Computed values

HSE06+D3(BJ) run on SnGeSSe3 in P3m1, #156, Sb dopant on a Ge site (Sb_{Ge}) (next to 6 Se), 1 in 6 (remark: doubtful) finished: net spin magnetisation per cell = 0.500 Bohr magnetons, largest single-site spin moment (m_max) = 0.059 Bohr magnetons